When Sn3As4 (space group I-42m, No. 121) is calculated with r²SCAN+rVV10, the average volume per atom is 27.5 Å³ per atom.